{"formula": "NaPt₂Se₃", "sg": "No. 186", "case": "neutral sodium-on-platinum antisite defect (6-fold site), 24-atom cell, chemical potentials of the pure elements", "xc": "PBEsol", "ΔE_f [eV]": 1.66}
{"formula": "WMoSe₃Te", "sg": "No. 156", "case": "neutral selenium monovacancy (site 1 of 3), 24-atom cell, chemical potentials of the pure elements", "xc": "LDA", "remark": "doubtful: it includes the strain energy of another functional's geometry", "ΔE_f [eV]": 3.88}
{"formula": "CsGaTe₂", "sg": "No. 15", "case": "neutral cesium monovacancy (10-fold site), 32-atom cell, chemical potentials of the pure elements", "xc": "MACE-MPA-0 (machine-learned potential)", "ΔE_f [eV]": 2.36}
{"formula": "Na₆LiAgS₄", "sg": "No. 2", "case": "neutral sulfur monovacancy (next to 1 Li), 24-atom cell, chemical potentials of the pure elements", "xc": "rev-vdW-DF2", "remark": "doubtful: it includes the strain energy of another functional's geometry", "ΔE_f [eV]": 4.25}
{"formula": "Sn3SiGe4", "sg": "P3m1", "case": "neutral Ge-on-Si antisite, 32-atom cell, from the pure elements", "xc": "r2SCAN+rVV10", "remark": "doubtful: it includes the strain energy of another functional's geometry", "ΔE_f [eV]": -0.19}
{"formula": "SnSiO₄", "sg": "No. 65", "case": "neutral oxygen self-interstitial, 24-atom cell, chemical potentials of the pure elements", "xc": "WC", "remark": "doubtful: it includes the strain energy of another functional's geometry", "ΔE_f [eV]": 1.84}
{"formula": "Hf₂TiNb₃N₆", "sg": "No. 156", "case": "neutral titanium monovacancy, 48-atom cell, chemical potentials of the pure elements", "xc": "r2SCAN", "ΔE_f [eV]": 3.69}
{"formula": "In₃AlO₆", "sg": "No. 146", "case": "neutral aluminum-on-indium antisite defect (site 1 of 3), 40-atom cell, chemical potentials of the pure elements", "xc": "PBE", "ΔE_f [eV]": -3.00}
{"formula": "TiWN", "sg": "No. 156", "case": "neutral titanium monovacancy, 27-atom cell, chemical potentials of the pure elements", "xc": "PW91", "remark": "doubtful: it includes the strain energy of another functional's geometry", "ΔE_f [eV]": 3.09}
{"formula": "Al₃PAs₂", "sg": "No. 119", "case": "neutral aluminum self-interstitial, 30-atom cell, chemical potentials of the pure elements", "xc": "SevenNet-0 (machine-learned potential)", "ΔE_f [eV]": 1.81}
{"formula": "Bi₄S₃Te₃", "sg": "No. 2", "case": "neutral bismuth self-interstitial, 30-atom cell, chemical potentials of the pure elements", "xc": "SevenNet-0+D3(BJ) (machine-learned potential)", "ΔE_f [eV]": 0.19}
{"formula": "Li₃Sb", "sg": "No. 221", "case": "neutral lithium monovacancy (site 1 of 2), 32-atom supercell, Li-rich conditions", "xc": "MACE-MPA-0 (machine-learned potential)", "ΔE_f [eV]": 1.00}
{"formula": "HfSn₂S₅Se", "sg": "No. 156", "case": "neutral hafnium self-interstitial, 36-atom cell, chemical potentials of the pure elements", "xc": "PET-OMat-S+D3(BJ) (machine-learned potential)", "ΔE_f [eV]": -2.21}
{"formula": "face-centered cubic Ir", "case": "neutral lattice vacancy, 27-atom cell, chemical potentials of the pure elements", "lab value": "Ir (Fm-3m): vacancy formation energy = 1.97 eV", "xc": "GFN1-xTB (tight binding)", "ΔE_f [eV]": -0.52}
{"formula": "NiAs-type PtBi", "case": "neutral platinum monovacancy, 48-atom supercell, Bi-rich conditions", "xc": "PBE", "remark": "doubtful: it includes the strain energy of another functional's geometry", "ΔE_f [eV]": -0.15}
{"formula": "GeSiO₄", "sg": "No. 20", "case": "neutral germanium-on-silicon antisite defect, 24-atom cell, chemical potentials of the pure elements", "xc": "r2SCAN", "ΔE_f [eV]": 3.77}